DFT results

gallium(III) arsenide, Zr incorporated on the Ga sublattice (Zr(Ga)), charge +1, atom: As with 3 Ga at 2.48 Å and 1 Zr at 2.60 Å, 2.6 Å from the defect / PBEsol ΔSCF on r2SCAN geometries (remark: such values missed their lab check; one k-point can split like atoms by about 0.3 eV) / change in arsenic 3d binding energy from its perfect-crystal value: 0.07 eV